DFT results

Q: What does DFT (PBEsol) give for Al<sub>2</sub>S<sub>3</sub> in No. 44?
A: The volume is 21.3 Å^3/atom.